CoCu (P2/m), (001) slab, 14.2 Å thick; MEAM (force field); γ_surf 1.37 J m⁻²
ordered GaAs0.5Sb0.5 (Pmc21), (010) slab, 7.3 Å thick; PET-OMat-S (machine-learned potential); γ_surf 0.39 J m⁻²